bridged organosilica glass (SiCOH) with 25% CH$_2$ and 75% O bridges (simulated as Si$_{32}$C$_{16}$O$_{48}$H$_{32}$), one CO2 molecule, at one cell's bottleneck, in a ring of 8 Si, 2 C and 6 O atoms, centred 2.06 Å from the nearest atom of the undisturbed glass, closest contact C to H 2.25 Å by r2SCAN+rVV10 (remark: not checked against measurements; the glass is a bond-switching model) -> E$_a$ for permeation (highest transition state on the easiest route through the glass vs. the free gas) 0.52 eV, energy barrier for diffusion along the easiest path through the glass (highest point minus lowest-energy site) 0.99 eV, ZPE correction to the permeation barrier 0.04 eV